{"formula": "olivine cobalt(III) phosphate", "case": "Ni dopant on a Co site (Ni_Co), 25% Ni-doped", "xc": "TASK", "remark": "not the ground state", "total spin moment per cell [μ_B]": 15, "highest spin moment of any atom [μ_B]": 3.192}
{"formula": "monoclinic calcium metavanadate", "sg": "C2/m", "case": "Cr dopant on a vanadium site (Cr_V), 25% Cr-doped", "xc": "DFT (LDA)", "total spin moment per cell [μ_B]": 1, "highest spin moment of any atom [μ_B]": 0.874}
{"formula": "orthorhombic Cs2Li4AsSb", "sg": "Pmm2", "case": "Zn dopant on a Li site (Zn_Li) (next to 1 As, 3 Li and 2 Sb), site fraction 1/16", "xc": "DFT (r2SCAN)", "total spin moment per cell [μ_B]": 1, "highest spin moment of any atom [μ_B]": 0.151}
{"formula": "tetragonal Rb3ZnH5", "sg": "I4/mcm", "case": "Cu dopant on a Zn site (Cu_Zn), site fraction 1/4", "xc": "hybrid DFT (HSE06)", "total spin moment per cell [μ_B]": 1, "highest spin moment of any atom [μ_B]": 0.510}
{"formula": "orthorhombic CsC2N2I3", "sg": "Pmmn", "case": "Si dopant on a N site (Si_N), site fraction 1/8", "xc": "DFT-PBEsol", "total spin moment per cell [μ_B]": 1, "highest spin moment of any atom [μ_B]": 0.266}
{"formula": "monoclinic HfMo2CrN4", "sg": "Pm", "case": "neutral vacancy on the Hf sublattice (V_Hf) (site 2 of 2), 32-site supercell", "xc": "hybrid DFT (HSE06)", "total spin moment per cell [μ_B]": 0.055, "highest spin moment of any atom [μ_B]": 2.596}
{"formula": "monoclinic Ti5Pt4NiGe5", "sg": "Cm", "case": "neutral vacancy on the Ge sublattice (V_Ge) (site 2 of 5), 45-site supercell", "xc": "AM05", "remark": "doubtful: the moment doesn't fit the electron count, so bands are partly filled on this k-mesh", "total spin moment per cell [μ_B]": 0.856, "highest spin moment of any atom [μ_B]": 0.101}
{"formula": "orthorhombic LMP", "sg": "Cmcm", "case": "neutral vacancy on the O sublattice (V_O) (3-fold site), 28-site supercell", "xc": "DFT (r2SCAN)", "remark": "not the ground state", "total spin moment per cell [μ_B]": 20, "highest spin moment of any atom [μ_B]": 4.402}
{"formula": "monoclinic Ga7AlAs8", "sg": "Cm", "case": "neutral vacancy on the As sublattice (V_As) (site 8 of 8), 48-site supercell", "xc": "DFT-PBEsol", "remark": "doubtful", "total spin moment per cell [μ_B]": 0.374, "highest spin moment of any atom [μ_B]": 0.044}
{"formula": "rhombohedral CaMnF6", "sg": "R-3", "case": "Cu dopant on a Ca site (Cu_Ca), site fraction 1/4", "xc": "r2SCAN+rVV10", "total spin moment per cell [μ_B]": 13, "highest spin moment of any atom [μ_B]": 2.561}
{"formula": "rhombohedral BaCaBiBr", "sg": "R-3m", "case": "neutral Br-on-Bi antisite defect (Br_Bi), 32-site supercell", "xc": "DFT (r2SCAN)", "total spin moment per cell [μ_B]": 2, "highest spin moment of any atom [μ_B]": 0.107}
{"formula": "triclinic Ga3AlP4", "sg": "P-1", "case": "neutral interstitial P (P_i), 32-site supercell", "xc": "B3PW91", "total spin moment per cell [μ_B]": 1, "highest spin moment of any atom [μ_B]": 0.223}
{"formula": "trigonal RbGeSbBr6", "sg": "P312", "case": "neutral interstitial Rb (Rb_i), 27-site supercell", "xc": "DFT-PBEsol", "total spin moment per cell [μ_B]": 1}
{"formula": "monoclinic Cs2NaLi3As2", "sg": "Pm", "case": "Hg dopant on a Na site (Hg_Na), site fraction 1/4", "xc": "DFT (r2SCAN)", "total spin moment per cell [μ_B]": 1, "highest spin moment of any atom [μ_B]": 0.128}
{"formula": "rhombohedral AgNCO", "sg": "R-3", "case": "Co dopant on an Ag site (Co_Ag), site fraction 1/6", "xc": "DFT (r2SCAN)", "remark": "doubtful: the cell isn't fully relaxed", "total spin moment per cell [μ_B]": 2, "highest spin moment of any atom [μ_B]": 1.846}
{"formula": "tetragonal BPSe4", "sg": "I-4", "case": "neutral vacancy on the P sublattice (V_P), 30-site supercell", "xc": "DFT-PBEsol", "total spin moment per cell [μ_B]": 0.925, "highest spin moment of any atom [μ_B]": 0.067}